Simulation summary

When a silver-on-ruthenium substitution (Ag_Ru) (site 1 of 3) in Ru3Rh2Co7 in P3m1, trigonal (11.1% Ag) is calculated with r²SCAN, the average DOS within approximately ±0.4 eV of the Fermi level is 0.915 states/eV per atom, the spin polarization near the Fermi level is -34.65 %, the total spin moment per cell is 43.49 μ_B and the maximum site-projected spin moment is 2.029 μ_B.
We ran SG4 on Cu3AsS2Se2 in Fmm2, orthorhombic and found that its average DOS within approximately ±0.4 eV of the Fermi level is 0.330 states/eV per atom.
When a silver-on-rhodium substitution (Ag_Rh) in Ru2RhAl3 in P4/mmm, tetragonal (1 in 4) is calculated with r²SCAN, the average DOS within approximately ±0.4 eV of the Fermi level is 0.484 states/eV per atom.
When a lanthanum-on-barium substitution (La_Ba) in BaCaPtAl in R3m, rhombohedral (1 in 7) is calculated with r²SCAN, the average DOS within approximately ±0.4 eV of the Fermi level is 0.862 states/eV per atom.
When an arsenic-on-germanium substitution (As_Ge) in ScZnGe in P63/mmc, hexagonal (1 in 12) is calculated with r²SCAN, the average DOS within approximately ±0.4 eV of the Fermi level is 0.252 states/eV per atom.
When Zr6ON3 in R3, rhombohedral is calculated with r²SCAN, the average DOS within approximately ±0.4 eV of the Fermi level is 0.395 states/eV per atom and the mixing energy relative to Zr3O2 and Zr3N2 in the R-3c structure is -15.43 meV per atom.
We ran r²SCAN+SOC on a zinc-on-silver substitution (Zn_Ag) (next to 12 Ag) in RhAg7 in Fm-3m, cubic (14.3% Zn) and found that its average DOS within approximately ±0.4 eV of the Fermi level is 0.380 states/eV per atom.
We ran GGA-PBEsol on a neutral ruthenium-on-scandium antisite defect (Ru_Sc) (site 3 of 3) in Sc5TiRu6 in Cmmm, orthorhombic (36-atom cell) and found that its average DOS within approximately ±0.4 eV of the Fermi level is 0.741 states/eV per atom.
We ran GGA-PBEsol on Rh substituting for Nb (12-fold site) in Nb5Se4 in I4/m (1 in 15) and found that its average DOS within approximately ±0.4 eV of the Fermi level is 0.554 states/eV per atom.
We ran r²SCAN-L on W2TiMoS8 in Pmm2, orthorhombic and found that its average DOS within approximately ±0.4 eV of the Fermi level is 0.273 states/eV per atom.
When a neutral Ca vacancy (next to 3 Ca, 1 La and 12 Pt) in Ca3LaPt8 in P1 (36-atom cell) is calculated with TASK, the average DOS within approximately ±0.4 eV of the Fermi level is 0.502 states/eV per atom.
We ran GGA-PBEsol on a neutral B interstitial in Ti3GaN2 in P63/mmc (48-atom cell) and found that its average DOS within approximately ±0.4 eV of the Fermi level is 0.437 states/eV per atom.
We ran GGA-PBEsol on a neutral vacant titanium site (Va_Ti) in Ba3NbTi2O9 in P-3m1, trigonal (30-atom cell) and found that its average DOS within approximately ±0.4 eV of the Fermi level is 0.615 states/eV per atom.
When LaPdZn in Pnma, orthorhombic is calculated with r²SCAN, the average DOS within approximately ±0.4 eV of the Fermi level is 0.640 states/eV per atom.
When a neutral Fe-on-Co antisite in BaFeCoP2 in I-4m2 (25-atom cell) is calculated with r²SCAN, the average DOS within approximately ±0.4 eV of the Fermi level is 0.422 states/eV per atom.
When SrCo2Al9 in P6/mmm is calculated with optB88-vdW, the average DOS within approximately ±0.4 eV of the Fermi level is 0.204 states/eV per atom.
When a neutral W vacancy (site 1 of 2) in TaNbW2Co12 in P3m1 (48-atom cell) is calculated with r²SCAN (remark: doubtful: the cells may be in different spin or electronic states, so their differences needn't come from the stated change), the average DOS within approximately ±0.4 eV of the Fermi level is 0.687 states/eV per atom and the total spin moment per cell is 23.3 μ_B.
We ran mBEEF on a tin-on-niobium substitution (Sn_Nb) (site 2 of 2) in NbVN2 in P-6m2, hexagonal (1 in 12) and found that its average DOS within approximately ±0.4 eV of the Fermi level is 0.330 states/eV per atom.
We ran r²SCAN on a lanthanum-on-strontium substitution (La_Sr) in SrMgPt2Zn in I-4m2, tetragonal (1 in 5) and found that its average DOS within approximately ±0.4 eV of the Fermi level is 0.367 states/eV per atom.
When a vanadium-on-tantalum substitution in Ta2RhC in R-3m, rhombohedral (1 in 14) is calculated with GGA-PBEsol, the average DOS within approximately ±0.4 eV of the Fermi level is 0.569 states/eV per atom.
When a neutral Sn interstitial in PdNi2Sn4 in R-3m (28-atom cell) is calculated with r²SCAN+rVV10, the average DOS within approximately ±0.4 eV of the Fermi level is 0.326 states/eV per atom.
We ran r²SCAN on Ti2NbIn in P4/mmm, tetragonal and found that its average DOS within approximately ±0.4 eV of the Fermi level is 1.014 states/eV per atom.
When Ga8N3As4Sb in P3m1 is calculated with DFT-LDA, the average DOS within approximately ±0.4 eV of the Fermi level is 0.127 states/eV per atom.
We ran optPBE-vdW on TbRuGa3 in Pm-3m, cubic and found that its average DOS within approximately ±0.4 eV of the Fermi level is 1.041 states/eV per atom, its spin polarization near the Fermi level is -61.81 % and its maximum site-projected spin moment is 5.724 μ_B.
We ran HISS on a neutral S vacancy (next to 1 Nb and 2 Sn) in NbMoSn2S8 in Pmm2 (24-atom cell) and found that its average DOS within approximately ±0.4 eV of the Fermi level is 0.142 states/eV per atom.
We ran WC on V5Au in Cmmm, orthorhombic and found that its average DOS within approximately ±0.4 eV of the Fermi level is 1.037 states/eV per atom.
When a neutral vacant nitrogen site (Va_N) (site 3 of 3) in Hf4ZrC2N3 in I4mm, tetragonal (50-atom cell) is calculated with SG4, the average DOS within approximately ±0.4 eV of the Fermi level is 0.253 states/eV per atom.
When Sn substituting for Ga in Zr3Ru4Ga in R-3m (1 in 4) is calculated with r²SCAN-L, the average DOS within approximately ±0.4 eV of the Fermi level is 0.374 states/eV per atom.
We ran r²SCAN on a neutral iron-on-gallium antisite defect (Fe_Ga) (next to 4 Fe, 9 Ga and 1 Sc) in ScFe5Ga7 in Imm2, orthorhombic (26-atom cell) and found that its average DOS within approximately ±0.4 eV of the Fermi level is 0.467 states/eV per atom, its spin polarization near the Fermi level is -17.28 %, its total spin moment per cell is 25.53 μ_B and its maximum site-projected spin moment is 2.956 μ_B.
When Co substituting for Ni (9-fold site) in a sheet of TaNi2Te3 (1 in 12) is calculated with WC, the average DOS within approximately ±0.4 eV of the Fermi level is 0.663 states/eV per atom.
We ran r²SCAN+SOC on a neutral vacant palladium site (Va_Pd) in Pt6PdSn in P4/mmm, tetragonal (32-atom cell) and found that its average DOS within approximately ±0.4 eV of the Fermi level is 0.920 states/eV per atom.
We ran HSE on K substituting for Ba in Ba2Pt6GaGe in R-3m (1 in 6) and found that its average DOS within approximately ±0.4 eV of the Fermi level is 0.295 states/eV per atom.